V2CrMn (space group P4/mmm) | r2SCAN | electronic DOS in a window of about ±0.4 eV centered on the Fermi energy 0.609 states/eV per atom
NbSiSe (space group P4/nmm), substitutional Zn impurity at the Si site, 1-in-8 replacement | rev-vdW-DF2 | electronic DOS in a window of about ±0.4 eV centered on the Fermi energy 0.435 states/eV per atom
Ta2NiSi2 (space group C2/m) | BEEF-vdW | electronic DOS in a window of about ±0.4 eV centered on the Fermi energy 0.300 states/eV per atom
La8IrPt5 (space group I-4) | PBEsol | electronic DOS in a window of about ±0.4 eV centered on the Fermi energy 0.855 states/eV per atom
TiV4Cr (space group C2/m), neutral interstitial C, 24-atom supercell | PBEsol | electronic DOS in a window of about ±0.4 eV centered on the Fermi energy 1.333 states/eV per atom
BaMnRhP2 (space group I-4m2), neutral P antisite on the Mn site, 25-atom supercell | LDA | electronic DOS in a window of about ±0.4 eV centered on the Fermi energy 0.583 states/eV per atom
Ge2SbPTe6 (space group Pm) | r²SCAN+rVV10 | electronic DOS in a window of about ±0.4 eV centered on the Fermi energy 0.435 states/eV per atom | mixing energy relative to GeSbTe3 and GePTe3 in the P21/m structure 13.58 meV atom⁻¹
BaRu4Sb12 (space group Im-3), substitutional Ni impurity at the Ru site, 1-in-8 replacement | r2SCAN | electronic DOS in a window of about ±0.4 eV centered on the Fermi energy 0.443 states/eV per atom